| formula | space group | case | method | remark | result | observed |
|---|---|---|---|---|---|---|
| MoV3S8 | #1 | - | DFT-LDA | - | D(E) averaged from about 0.4 eV below to about 0.4 eV above EF 0.542 states/eV per atom; electron spin polarization in an energy window around EF -10.24 %; largest on-site spin moment 0.883 μ_B | - |
| Zn3STe2 | #186 | - | DFT-LDA | - | computed maximum gap around the Fermi energy 0.428 eV; computed E_gap (HOMO-LUMO) 0.428 eV | - |
| TaNbVC2 | #160 | - | r2SCAN+SOC | - | D(E) averaged from about 0.4 eV below to about 0.4 eV above EF 0.459 states/eV per atom | - |
| ferberite (iron tungstate) | #13 | (001) surface plane, 9.8 Å film | BEEF-vdW | - | EA 5.9 eV | - |
| ZrSnSe4 | #31 | substitutional Nb on the Zr site (Nb_Zr), 1 in 4 | rVV10 | - | D(E) averaged from about 0.4 eV below to about 0.4 eV above EF 0.319 states/eV per atom | - |
| La2Ir2AlGa2 | #8 | - | optB88-vdW | - | D(E) averaged from about 0.4 eV below to about 0.4 eV above EF 0.614 states/eV per atom; ΔE_mix vs. C2/m La2Ir2Al3 and C2/m La2Ir2Ga3 7.312 meV/atom | - |
| MgNi4Ga3 | R-3m | - | DFT (PBEsol) | - | E_f -0.4 eV/atom | - |
| T-yttrium niobate | - | (101) surface plane, 9.3 Å film | HSE06 hybrid DFT | doubtful: the cells may differ in a second way, such as a distortion that only some of them made, so their differences needn't come from the stated change | computed lowest direct band-gap energy E_dir 5.415 eV | bulk YNbO4 (C2/c): optical gap 4.4 eV (luminescence excitation spectrum) |
| RbMgCrBr6 | #149 | (11-20) surface plane, 6.6 Å film | DFT (PBEsol) | - | surface formation energy 0.2 J m⁻² | - |
| ScCuIn | #194 | substitutional Y on the Sc site (Y_Sc), 1 in 12 | DFT (PBEsol) | - | D(E) averaged from about 0.4 eV below to about 0.4 eV above EF 0.696 states/eV per atom | - |
| potassium tetrachloroferrate(III) (KFeCl4) | #14 | (001) surface plane, 4.9 Å film | r2SCAN meta-GGA | - | largest on-site spin moment 3.891 μ_B | - |
| NbReS4 | #2 | nanosheet, 2 layers | rVV10 | - | D(E) averaged from about 0.2 eV below to about 0.2 eV above EF 0.358 states/eV per atom | - |